Simulation summary

Q: What does r2SCAN+rVV10 give for glassy As–Te–Se (21 at.% As, 50 at.% Te and 29 at.% Se) (remark: a learned potential made the glass)?
A: The density is 5.128 g/cm^3, the Young modulus is 16.9 GPa, the CN_avg is 2.30, the average bond length is 2.617 Å and the E_form is 0.0616 eV atom⁻¹.

Task: estimate the r2SCAN+rVV10 result for glassy B–C–N (41 at.% B, 26 at.% C and 33 at.% N, 2.477 g/cc) (remark: a learned potential made the glass).
Answer: Young modulus 266 GPa, CN_avg 3.17, average bond length 1.485 Å, E_form -0.387 eV atom⁻¹ and pressure (−Tr(σ)/3) 2.6 GPa

Q: What does r2SCAN with HSE06's shift give for glassy Si-Y-O-N (cation ratio Si:Y = 95:5, N/(N+O) = 0.62) (remark: a learned potential made the glass)?
A: The calculated optical band gap (Tauc) is 4.61 eV and the refractive index at a wavelength of 633 nm is 1.873.

Task: estimate the DFT (r2SCAN) result for amorphous Si83B17 oxynitride with 63% N (remark: a learned potential made the glass).
Answer: static dielectric constant 6.49

Q: What does r2SCAN with HSE06's shift give for glassy As–Sb–Te (50 at.% As, 11 at.% Sb and 39 at.% Te) (remark: a learned potential made the glass)?
A: The refractive index at a wavelength of 1550 nm is 4.579.

Q: What does DFT (r2SCAN) give for glassy Si-Ca-O-N (cation ratio Si:Ca = 69:31, N/(N+O) = 0.5) (remark: a learned potential made the glass)?
A: The static dielectric constant is 9.76.

Task: estimate the a learned potential result for glassy Ge–As–Te–Se (18 at.% Ge, 27 at.% As, 39.6 at.% Te and 15.4 at.% Se).
Answer: density 4.933 g/cm^3, atom density 30.95 atoms/nm³ and ⟨CN⟩ 2.686

Q: What does DFT (r2SCAN) give for glassy Zn0.5Si0.23W0.2Mg0.07Ox (remark: a learned potential made the glass)?
A: The static dielectric constant is 10.4.